crystal, case, functional, remark, result
Q³ α-cristobalite SiO2(101) surface (4.9 SiOH nm⁻²), "band of the antisymmetric deformation of CH3 bonded to Si (6 modes per cell) at the reacting site before the step O-SiMe3* + SiCl4 → O-SiCl3* + SiMe3Cl (earlier: SiMe3(NMe2) binds at O-H and loses NMe2 as HNMe2), cell area 1.6 nm²", DFT (PBEsol), such values missed their lab check in r2SCAN+rVV10, harmonic wavenumber (intensity-weighted mean) 1388 cm-1
amorphous InGaZnO4 with 6.9 OH/nm², "band of the O-H stretch of hydrogen-bonded OH bonded to Ga (one mode per cell) at the reacting site after the step O-H* + Si(OEt)4 → O-Si(OEt)3* + EtOH, cell area 1.2 nm²", DFT (PBEsol), "such values missed their lab check in r2SCAN+rVV10; one small patch, and a learned potential made the glass; the product may have lower forms", harmonic wavenumber 3388 cm-1
"m-HfO2(001), aminated, with bridging NH2 and bridging OH densities of 3.8 and 3.8 per nm² respectively", "band of the bend of OH bonded to two Hf (the lower in wavenumber of 2 such; 3 modes per cell) at the reacting site before the step N-H* + HfCl4 → N-HfCl3* + HCl, cell area 1.1 nm²", rev-vdW-DF2, such values missed their lab check in r2SCAN+rVV10, harmonic wavenumber (intensity-weighted mean) 843 cm-1
β-Si3N4(10-10) with 4.5 NH2/nm² and 4.5 NH/nm², "band of the umbrella of CH3 bonded to Si (3 modes per cell) at the reacting site after the step N-H* + SiMe3(NMe2) → N-SiMe3* + HNMe2, cell area 1.3 nm²", DFT (PBEsol), such values missed their lab check in r2SCAN+rVV10; the product may have lower forms, harmonic wavenumber (intensity-weighted mean) 1210 cm-1
otherwise H-terminated Si(001)-2×1, "band of the umbrella of GeH3 bonded to Si (mixed with the umbrella of GeH3 bonded to Ge; one mode per cell) at the reacting site after the step Ge2H6(g) → GeH3* + GeH3* (at the two atoms of one dimer (bare Si and bare Ge)), cell area 2.4 nm²", r2SCAN+rVV10, the product may have lower forms, harmonic wavenumber 781 cm-1; harmonic wavenumber with D in place of H 560 cm-1